Simulation summary

When AgZn<sub>2</sub>InSe<sub>4</sub> (Pmn2<sub>1</sub>) is calculated with r2SCAN meta-GGA, the theoretical density is 5.50 g/cm³ and the E<sub>coh</sub> per atom is 2.97 eV/atom.
When RbB<sub>18</sub>N<sub>18</sub>(N<sub>3</sub>) (Pm) is calculated with r2SCAN meta-GGA, the theoretical density is 2.19 g/cm³, the E<sub>hull</sub> (compound itself excluded from the hull) is 14 meV/atom and the E<sub>coh</sub> per atom is 6.56 eV/atom.
When beta1-Cu3Al (Fm-3m) is calculated with r2SCAN meta-GGA, the theoretical density is 7.48 g/cm³, the E<sub>hull</sub> (compound itself excluded from the hull) is 17 meV/atom, the E<sub>coh</sub> per atom is 4.00 eV/atom and the DOS(E<sub>F</sub>) is 0.26 per eV per atom.
When Mg<sub>2</sub>AlTi<sub>9</sub>N<sub>12</sub> (P2/m) is calculated with r2SCAN meta-GGA, the theoretical density is 4.96 g/cm³, the E<sub>hull</sub> (compound itself excluded from the hull) is 38 meV/atom, the E<sub>coh</sub> per atom is 6.21 eV/atom and the DOS(E<sub>F</sub>) is 0.31 per eV per atom.
When Cs<sub>2</sub>CuTaSe<sub>4</sub> (Fddd) is calculated with r2SCAN meta-GGA, the theoretical density is 5.00 g/cm³, the E<sub>hull</sub> (compound itself excluded from the hull) is 7 meV/atom and the E<sub>coh</sub> per atom is 4.09 eV/atom.
When Zr<sub>7</sub>Ti<sub>2</sub>O<sub>9</sub> (P-62m) is calculated with r2SCAN+U, the theoretical density is 6.52 g/cm³, the E<sub>hull</sub> (compound itself excluded from the hull) is 71 meV/atom and the DOS(E<sub>F</sub>) is 0.03 per eV per atom.
We ran r2SCAN+U on V<sub>3</sub>O<sub>7</sub> (trivanadium heptoxide) (C2/c) and found that its theoretical density is 3.59 g/cm³ and its E<sub>hull</sub> (compound itself excluded from the hull) is 1 meV/atom. Experiment gives it a density of 3.46 g/cm³ (single crystal, macroscopic density).
We ran r2SCAN+rVV10 on PbSn<sub>2</sub>PoTe<sub>2</sub> (Pnma) and found that its theoretical density is 7.51 g/cm³, its E<sub>hull</sub> (compound itself excluded from the hull) is 32 meV/atom and its E<sub>coh</sub> per atom is 3.19 eV/atom.